Calculations on a surface Ru atom (bonded to 9 Ru, and to O of the adsorbate; level with the adsorbate-free surface's top heavy atom; one of 2 alike) beside intact adsorbed CF3COOH on bare Ru(0001) (coverage 0.99 per nm²) with r2SCAN ΔSCF on r2SCAN+rVV10 geometries (remark: its lab check passed, but had no case like this) yield a Ru 3d5/2 binding energy (referenced to the Fermi level, calibrated to one measured line) of 279.80 eV, an E_B(Ru 3d5/2) − E_B(substrate Ru 3d5/2) of -0.19 eV, a Ru 3d5/2 initial-state shift vs. the substrate line of -0.14 eV and a Ru 3d5/2 final-state shift vs. the substrate line of -0.05 eV.